{"compound": "MgZnO₂", "space_group": "Cm", "method": "rigid-ion Morse (force field)", "energy per atom referenced to the Cm-ordered phase with 56% unlike pairs [meV/atom]": 0.899}